First-principles data

[r²SCAN] Cu2Nb4O11 in Cc, No. 9: mean atomic volume = 12.3 Å^3/atom